According to rev-vdW-DF2, Sn2NbTeS3Se2 in Cm (remark: doubtful: it includes the strain energy of another functional's geometry) has a ΔE_mix vs. C2/m NbSn2S4Se2 and C2/m NbSn2Te4Se2 of -3.822 meV per atom.